tetragonal ordered Mg₀.₅Zn₀.₅O (P-4m2), Ag dopant on a Mg site (Ag(Mg)), 1 out of 8; r²SCAN (remark: doubtful: it includes the strain energy of another functional's geometry); substitutional energy 6.7 eV
Ti (P6/mmm), Ta substituting for Ti (11-fold site), 1 in 36; LDA; substitutional energy 0.3 eV
trigonal TaSiC₂ (P3m1), P dopant on a C site (P(C)) (site 3 of 6), 1 out of 18; PBEsol; substitutional energy 0.4 eV
rhombohedral NaBiSn₂O₆ (R3), In dopant on a Sn site (In(Sn)) (site 2 of 2), 1 out of 6; PET-OMat-S (machine-learned potential); substitutional energy 1.3 eV
orthorhombic GaAlNP (Pmm2), Si dopant on a P site (Si(P)), 1 out of 8; PBE; substitutional energy 2.3 eV
Na2CuTiS4 (P-6m2), Nb substituting for Ti, 1 in 4; PBEsol; substitutional energy 0.7 eV
rhombohedral ordered Na₀.₅Li₀.₅Ta₀.₅Nb₀.₅O₃ (R3), Ni dopant on a Li site (Ni(Li)), 1 out of 4; r²SCAN (remark: doubtful); substitutional energy 3.9 eV
CuAu-type In₀.₅Ga₀.₅P, Mg dopant on an In site (Mg(In)), 1 out of 8; PBE; substitutional energy 0.1 eV